Computed values

[DFT (PBEsol)] Hf6ReZn5 (#65): ΔEf = -0.27 eV/atom
[r²SCAN+U] 4H-strontium manganite: ΔEf = -2.55 eV/atom
[r²SCAN+rVV10] Ta3MoS6 (#193): ΔEf = -1.16 eV/atom
[r²SCAN+rVV10] cesium tin chloride (CsSnCl3) (#62): ΔEf = -1.70 eV/atom
[DFT (r2SCAN)] Mn6SnO8 (#225): ΔEf = -1.84 eV/atom
[DFT (r2SCAN)] ScBe2 (#227): ΔEf = -0.10 eV/atom
[DFT (r2SCAN)] TlIn15Sn16O56 (#166): ΔEf = -1.73 eV/atom
[r²SCAN0] LiBa35O36 (P3m1): ΔEf = -2.67 eV/atom
[r²SCAN+rVV10] La3Sc2Sn3 (#193): ΔEf = -0.78 eV/atom
[r²SCANh] Sr4Ag6MgHg(AsO4)6 (P-1): ΔEf = -1.63 eV/atom
[r²SCAN+U+rVV10] Mn3O2(TeO3)2 (#12): ΔEf = -1.60 eV/atom
[DFT (r2SCAN)] Pd6PbTe (#225): ΔEf = -0.23 eV/atom
[HSE06+D3] Cd6(OH)S5Cl (#11): ΔEf = -0.85 eV/atom
[DFT (r2SCAN)] Mg3Al2As4 (#111): ΔEf = -0.55 eV/atom
[DFT (r2SCAN)] Nd2LuPt2 (#148): ΔEf = -1.09 eV/atom
[r²SCAN+U] MgNi2O4 (#51): ΔEf = -1.59 eV/atom